Computed values

r2SCAN+rVV10 on r2SCAN geometries run on an extra La atom in amorphous SnO2, charge +3, mean over cells (remark: not checked against measurements; a learned potential made the glass) finished: barrier to migrate 10 Å from its lowest site = 4.99 eV